DFT results

crystal & symmetry & case & theory & remark & result \\
\hline
LuAlSi & No. 63 & (100) facet, film thickness 7.9 Å & optB88-vdW & - & work function 3.60 eV \\
Pb$_4$F$_7$I & No. 63 & neutral Pb-site vacancy (VPb) (4-fold site), relative to the pure elements, supercell of 24 atoms & SCAN+rVV10 & doubtful: it includes the strain energy of another functional's geometry & defect formation energy 5.63 eV \\
Al4CO4 & Cmc21 & Br substituting for C, 1 in 6 & DFT-HSE06 & - & substitution energy 5.19 eV \\
Ba3LaO4 & C2/m & - & SevenNet-0 (machine-learned potential) & - & bulk modulus 66 GPa \\
ordered Ta$_{0.5}$Nb$_{1.5}$C & No. 31 & (100) facet, film thickness 9.2 Å & DFT-HSE06 & doubtful: it includes the strain energy of another functional's geometry & surface energy 3.51 J/m2 \\
Ti$_2$CrZn & No. 123 & (110) facet, film thickness 8.7 Å & vdW-DF2 & - & density of states within about 0.2 eV of the Fermi level 1.354 states/eV per atom \\
Ti$_2$VSe$_6$ & No. 12 & ultrathin sheet, number of layers: 2 & HSE06+D3(BJ) & - & density of states within about 0.2 eV of the Fermi level 0.150 states/eV per atom; spin polarisation near the Fermi level 24.43 %; largest spin moment on one atom 1.723 μB \\
Rh$_3$Ni & No. 47 & - & DFT (LDA) & - & density of states within about 0.2 eV of the Fermi level 1.545 states/eV per atom; mean Fermi velocity 2.833 10⁵ m/s \\